DFT results

[r²SCAN+rVV10] amorphous Al2O3 with 7.2 OH per nm², surface O atom (bonded to Al, and to N of the adsorbate; 0.5 Å below the adsorbate-free surface's top heavy atom) beside reacted atomic N (turned into NH (with H from the slab, on O)), coverage 0.90 per nm² (remark: one small patch, and a learned potential made the glass; the surface is metastable, as it has a lower form; other products may be lower): O–Al bond length = 1.89 Å, oxygen–nitrogen bond distance to the adsorbate = 1.33 Å